When tetragonal AlTe2Tl [I4/mcm, no. 140] is calculated with r2SCAN+rVV10, the ΔHf is -0.55 eV/atom.

We ran DFT-r2SCAN on monoclinic Fe2Pt8Rh [C2/m, no. 12] and found that its product of resistivity and electron mean free path along the least favourable axis is 17.7 ×10⁻¹⁶ Ω m² and its transport spin polarization Pt is 25 %.

We ran DFT-r2SCAN on tetragonal AlBaSi2Zn [I-4m2, no. 119] and found that its Ba 5d PDOS at EF (states/eV/Ba atom) is 0.58, its Zn 3d PDOS at EF (states/eV/Zn atom) is 0.013, its Al 3p PDOS at EF (states/eV/Al atom) is 0.27 and its Si 3p PDOS at EF (states/eV/Si atom) is 0.23.

When hexagonal CNaO5Pu [P63/mmc, no. 194] is calculated with DFT-r2SCAN, the in-plane electron effective mass m*ab is 6.5 m_e.